First-principles data

- bare Co(0001), surface Co atom (bonded to 9 Co, and to 2 C of the adsorbate; 0.2 Å above the adsorbate-free surface's top heavy atom) beside reacted EtI (split into C2H5 (on Co) and I (on Co)), coverage 1.19 per nm²: r2SCAN on r2SCAN+rVV10 geometries (remark: other products may be lower) net Bader charge of the cobalt atom in the ground state 0.15 e, Bader charge on Co in the core-hole state, including the charge of the hole 0.03 e, on-site spin magnetic moment μs of Co (ground state, no core hole) 1.77 μ_B, on-site spin magnetic moment μs of Co (XPS final state, with core hole) 0.46 μ_B
- bare CoSi2(111), ending in a Si-Co-Si trilayer, surface Co atom (bonded to 7 Si, and to C of the adsorbate; 0.5 Å below the adsorbate-free surface's top heavy atom) beside intact adsorbed acetylacetone (enol), coverage 0.91 per nm²: r2SCAN on r2SCAN+rVV10 geometries net Bader charge of the cobalt atom in the ground state -0.85 e, Bader charge on Co in the core-hole state, including the charge of the hole -0.63 e
- interstitial Co impurity in hydrogenated silicon nitride dielectric (amorphous SiN:H, [H] = 20 at.%), net charge +2, mean of per-cell minimum-energy sites: r2SCAN (remark: the glass is a bond-switching model; the guest binds to a flaw of the glass in some cells) Bader charge of Co 1.08 e, total spin moment M_tot 2.5 μ_B